The (11-20) face of Pb4C3Ge (P3m1, no. 156) (3.9 Å thick layer) was studied in PBE, where its mean NN distance equals 2.267 Å, its slab thickness d between the centres of the outermost atoms equals 3.497 Å and its minimum distance between any two atoms equals 2.194 Å.
A two-dimensional crystal of HfSnS2Se2 (P2/m, no. 10) (1 layer thick) was studied in PBE+D3(BJ), where its mean NN distance equals 2.606 Å, its vertical distance between the top and bottom atoms equals 3.298 Å, its cell length a equals 3.661 Å and its unit-cell parameter b equals 6.501 Å.
Within PBEsol, the (110) surface of Ba2YNbO6 (Fm-3m) (11.9 Å film) is found to have a mean NN distance of 2.145 Å, a slab thickness d between the centres of the outermost atoms of 11.25 Å and a minimum distance between any two atoms of 1.833 Å.
The (100) face of RuCoNiSi6 (Imm2, no. 44) (3.8 Å thick layer) was studied in PBE, where its mean NN distance equals 2.317 Å, its slab thickness d between the centres of the outermost atoms equals 2.199 Å and its minimum distance between any two atoms equals 2.295 Å.